Simulation summary

When KCe(NH2)4 (C2/c) is calculated with r2SCAN, the 3p-projected electron count per K site in the occupied bands is 5.9, the K 3p-band center vs. VBM (occupied states) is -15.28 eV, the 5d-projected electron count per Ce site in the occupied bands is 1.2, the Ce 5d-band center vs. VBM (occupied states) is -4.85 eV, the 4f-projected electron count per Ce site in the occupied bands is 1.2 and the Ce 4f-band center vs. VBM (occupied states) is -0.37 eV.

We ran r2SCAN on orthorhombic Rh5NiTa2 (#55) and found that its 5d-projected electron count per Ta site in the occupied bands is 3.8, its band center ε_5d − EF of occupied Ta states is -3.44 eV, its 3d-projected electron count per Ni site in the occupied bands is 8.8, its band center ε_3d − EF of occupied Ni states is -2.00 eV, its 4d-projected electron count per Rh site in the occupied bands is 8.2 and its band center ε_4d − EF of occupied Rh states is -3.13 eV.

We ran r2SCAN on tetragonal In4CuRh3 (#139) and found that its 5p-projected electron count per In site in the occupied bands is 2.1 and its band center ε_5p − EF of occupied In states is -4.12 eV.

When monoclinic carbon tetrafluoride (#15) is calculated with r²SCAN+rVV10, the 2p-projected electron count per C site in the occupied bands is 1.1, the C 2p-band center vs. VBM (occupied states) is -5.78 eV, the 2p-projected electron count per F site in the occupied bands is 5.3 and the F 2p-band center vs. VBM (occupied states) is -2.14 eV.

We ran r2SCAN on tetragonal W7Nb (#123) and found that its 4d-projected electron count per Nb site in the occupied bands is 4.3, its band center ε_4d − EF of occupied Nb states is -2.76 eV, its 5d-projected electron count per W site in the occupied bands is 4.9 and its band center ε_5d − EF of occupied W states is -2.96 eV.

We ran r2SCAN on tetragonal PdIr2ScB (#123) and found that its 3d-projected electron count per Sc site in the occupied bands is 1.7, its band center ε_3d − EF of occupied Sc states is -3.05 eV, its 5d-projected electron count per Ir site in the occupied bands is 8.0, its band center ε_5d − EF of occupied Ir states is -3.20 eV, its 4d-projected electron count per Pd site in the occupied bands is 9.2 and its band center ε_4d − EF of occupied Pd states is -3.94 eV.

When MgTi3N (Cmcm) is calculated with r2SCAN, the 3d-projected electron count per Ti site in the occupied bands is 2.9, the band center ε_3d − EF of occupied Ti states is -1.53 eV, the 2p-projected electron count per N site in the occupied bands is 4.2 and the band center ε_2p − EF of occupied N states is -5.36 eV.

When Tl2PbV3F12 (C2/m) is calculated with r²SCAN+U, the 6s-projected electron count per Tl site in the occupied bands is 1.9, the band center ε_6s − EF of occupied Tl states is -5.07 eV, the 6p-projected electron count per Tl site in the occupied bands is 0.4, the band center ε_6p − EF of occupied Tl states is -6.10 eV, the 6s-projected electron count per Pb site in the occupied bands is 1.9 and the band center ε_6s − EF of occupied Pb states is -8.15 eV.